{"compound": "α-cristobalite SiO2(101) surface with 4.9 single silanol groups per nm²", "system": "band of the Si-O stretch of OH bonded to Si (mixed with the motion of the slab's own bonds; the higher in wavenumber of 2 such; 2 modes per cell) at the reacting site after the step O-H* + SiMe2(NMe2)2 → O-SiMe(NMe2)2* + CH4, A_cell = 1.6 nm²", "method": "DFT-PBEsol", "remark": "such values missed their lab check in r2SCAN+rVV10; the product may have lower forms", "intensity-weighted average harmonic wavenumber [cm-1]": 953}